DFT results

We ran r²SCAN+rVV10 on the reaction Si-O + HF → Si-F + H-O of one molecule with one Si-O bond in densified a-SiO2 (at one 1.65 Å bond picked for a low transition state, with the attacked Si bonded to 4 O, and the leaving O to 2 Si at an angle of 123° to the bond, with the molecule beside it, before it reacts) (remark: the glass is a bond-switching model) and found that its Bader charge on Si at the site of attack is 3.26 e, its net Bader charge on the departing O is -1.62 e, its Bader charge on the F atom of the molecule is -0.80 e and its transferred-H Bader charge is 0.75 e.

When the reaction Si-CH3 + HBr → Si-Br + CH4 of one molecule with one Si-CH3 bond in organosilicate glass (SiCOH) with two methyl groups to three Si (modelled as Si27C18O45H54) (at one 1.83 Å bond picked as typical, with the attacked Si bonded to 3 O and 1 C, and the leaving C to 3 H and 1 Si at angles of 109°, 110° and 113° to the bond, before the molecule comes) is calculated with r²SCAN+rVV10 (remark: the glass is a bond-switching model), the Bader charge on Si at the site of attack is 3.15 e and the net Bader charge on the departing C is -0.70 e.

We ran r²SCAN+rVV10 on the reaction Si-O + NH3 → Si-NH2 + H-O of one molecule with one Si-O bond in fluorosilicate glass (SiOF) with 7% F (modelled as Si36F8O68) (at one 1.61 Å bond picked for a low transition state, with the attacked Si bonded to 1 F and 3 O, and the leaving O to 2 Si at an angle of 135° to the bond, in the product) (remark: the glass is a bond-switching model) and found that its Bader charge on Si at the site of attack is 3.24 e, its net Bader charge on the departing O is -1.47 e, its Bader charge on the N atom of the molecule is -1.65 e and its transferred-H Bader charge is 0.67 e.

When the reaction Si-N + H2O → Si-OH + H-N of one molecule with one Si-N bond in hydrogenated amorphous silicon carbonitride (a-SiCN:H, 39 at.% H, Si36N22C28H54 cell) (at one 1.77 Å bond picked as typical, with the attacked Si bonded to 1 N and 3 C, and the leaving N to 3 Si at angles of 113° and 119° to the bond, at the transition state) is calculated with r²SCAN+rVV10 (remark: the glass is a bond-switching model), the Bader charge on Si at the site of attack is 2.79 e, the net Bader charge on the departing N is -2.16 e, the Bader charge on the O atom of the molecule is -1.36 e and the transferred-H Bader charge is 0.57 e.

When the reaction Si-O + HF → Si-F + H-O of one molecule with one Si-O bond in OSG (SiCOH) with a Si-CH2-Si to Si-O-Si ratio of 1:3 (Si32C16O48H32 cell) (at one 1.62 Å bond picked for a low transition state, with the attacked Si bonded to 3 O and 1 C, and the leaving O to 2 Si at an angle of 127° to the bond, before the molecule comes) is calculated with r²SCAN+rVV10 (remark: the glass is a bond-switching model), the Bader charge on Si at the site of attack is 3.15 e and the net Bader charge on the departing O is -1.64 e.

When the reaction Si-Si + HF → Si-F + H-Si of one molecule with one Si-Si bond in hydrogenated amorphous silicon-carbon alloy (a-SiC:H) with 42 at.% H (model composition Si40C44H60) (at one 2.4 Å bond picked for a low transition state, with the attacked Si bonded to 3 C and 1 Si, and the leaving Si to 3 C and 1 Si at angles of 96°, 101° and 118° to the bond, in the product) is calculated with r²SCAN+rVV10 (remark: the glass is a bond-switching model), the Bader charge on Si at the site of attack is 2.94 e, the net Bader charge on the departing Si is 2.72 e, the Bader charge on the F atom of the molecule is -0.89 e and the transferred-H Bader charge is -0.68 e.

We ran r²SCAN+rVV10 on the reaction Si-O + H2O → Si-OH + H-O of one molecule with one Si-O bond in amorphous HfSiO4 (at one 1.61 Å bond picked as typical, with the attacked Si bonded to 4 O, and the leaving O to 1 Si and 2 Hf at angles of 96° and 159° to the bond, with the molecule beside it, before it reacts) (remark: a learned potential made the glass; other bonds change too) and found that its Bader charge on Si at the site of attack is 3.23 e, its net Bader charge on the departing O is -1.50 e, its Bader charge on the O atom of the molecule is -1.31 e and its transferred-H Bader charge is 0.66 e.

When the reaction Si-O + H2O → Si-OH + H-O of one molecule with one Si-O bond in amorphous Hf2Si2O5N2 (at one 1.59 Å bond picked as typical, with the attacked Si bonded to 4 O, and the leaving O to 1 Si and 1 Hf at an angle of 129° to the bond, at the transition state) is calculated with r²SCAN+rVV10 (remark: a learned potential made the glass; the attacked bond doesn't fully break), the Bader charge on Si at the site of attack is 3.24 e, the net Bader charge on the departing O is -1.43 e, the Bader charge on the O atom of the molecule is -1.43 e and the transferred-H Bader charge is 0.61 e.

We ran r²SCAN+rVV10 on the reaction Si-C + HF → Si-F + H-C of one molecule with one Si-C bond in hydrogenated amorphous silicon carbonitride (a-SiCN:H, 21 at.% H, Si46N32C26H28 cell) (at one 1.91 Å bond picked for a low product, with the attacked Si bonded to 2 N and 2 C, and the leaving C to 1 H and 3 Si at angles of 84°, 114° and 122° to the bond, before the molecule comes) (remark: the glass is a bond-switching model) and found that its Bader charge on Si at the site of attack is 2.94 e and its net Bader charge on the departing C is -2.09 e.

When the reaction Si-OH + NH3 → Si-NH2 + H2O of one molecule with one Si-OH bond in SiO2 (amorphous, Si:OH = 6:1, model formula Si36O75H6) (at one 1.61 Å bond picked for a low transition state, with the attacked Si bonded to 4 O, and the leaving O to 1 H and 1 Si at an angle of 131° to the bond, with the molecule beside it, before it reacts) is calculated with r²SCAN+rVV10 (remark: the glass is a bond-switching model), the Bader charge on Si at the site of attack is 3.25 e, the net Bader charge on the departing O is -1.49 e, the Bader charge on the N atom of the molecule is -1.18 e and the transferred-H Bader charge is 0.40 e.

When the reaction Si-N + HBr → Si-Br + H-N of one molecule with one Si-N bond in vitreous Si2N2O (at one 1.78 Å bond picked as typical, with the attacked Si bonded to 1 O and 3 N, and the leaving N to 3 Si at angles of 123° and 123° to the bond, before the molecule comes) is calculated with r²SCAN+rVV10 (remark: a learned potential made the glass), the Bader charge on Si at the site of attack is 3.12 e and the net Bader charge on the departing N is -2.29 e.

When the reaction Si-Si + H2O → Si-OH + H-Si of one molecule with one Si-Si bond in silicon (amorphous, hydrogenated, 10 at.% H, cell formula H12Si108) (at one 2.45 Å bond picked for a low transition state, with the attacked Si bonded to 1 H and 3 Si, and the leaving Si to 4 Si at angles of 109°, 119° and 122° to the bond, before the molecule comes) is calculated with r²SCAN+rVV10 (remark: a learned potential made the glass), the Bader charge on Si at the site of attack is 0.44 e and the net Bader charge on the departing Si is 0.04 e.